Calculated properties

Dy4Au9In3 [Pm-3m], no spin by GGA-PBE → bulk modulus 96 GPa
In2IrLa [Cmcm] by GGA-PBE → bulk modulus 83 GPa
YbIrAs [P-62m] by r²SCAN → bulk modulus 139 GPa
lithium metagallate [Fd-3m] by r²SCAN → bulk modulus 151 GPa
LuLaAg2S4 [P-1] by r²SCAN → bulk modulus 53 GPa
HgEu2O4 [C2/m] by r²SCAN → bulk modulus 46 GPa
CeV2Si2N [P4/mmm] by GGA-PBE → bulk modulus 164 GPa
BiCs6TeF [F-43m] by r²SCAN → bulk modulus 11 GPa
yttrium oxyselenide [P-3m1] by r²SCAN → bulk modulus 118 GPa
SnHgAg2S4 [I-4] by r2SCAN+rVV10 → bulk modulus 60 GPa
LaNi2Si2 [I4/mmm] by r²SCAN → bulk modulus 124 GPa
TmNiAl2 [Cmcm] by GGA-PBE → bulk modulus 97 GPa